First-principles data

Li₃Cu₂Zn₄ (P3̄m1, No. 164)
functional: r2SCAN+rVV10
volume: 12.8 Å³/atom

MgHf₃N₄(101) surface (C2/m, No. 12)
functional: r2SCAN meta-GGA
r2SCAN-calculated energy of nondissociative adsorption of H₂: -0.09 eV